First-principles data

When tetragonal ordered Hf0.2Zr0.8Ru (space group P4/mmm) is calculated with r2SCAN, the optical absorption per unit volume of a small spherical particle in water between 400 and 700 nm is 10 μm²/μm³ and the optical absorption per unit volume of a small spherical particle in water between 700 and 1350 nm is 4.6 μm²/μm³.
We ran r2SCAN on orthorhombic Nb3CSb (space group Cmcm) and found that its optical absorption per unit volume of a small spherical particle in water between 400 and 700 nm is 13 μm²/μm³ and its optical absorption per unit volume of a small spherical particle in water between 700 and 1350 nm is 4.9 μm²/μm³.
When Er2Al3Ge4 (space group Cmce) is calculated with r2SCAN, the optical absorption per unit volume of a small spherical particle in water between 400 and 700 nm is 9.0 μm²/μm³ and the optical absorption per unit volume of a small spherical particle in water between 700 and 1350 nm is 2.9 μm²/μm³.
We ran r2SCAN on orthorhombic PdNiY2 (space group Pmc21) and found that its optical absorption per unit volume of a small spherical particle in water between 400 and 700 nm is 19 μm²/μm³ and its optical absorption per unit volume of a small spherical particle in water between 700 and 1350 nm is 5.8 μm²/μm³.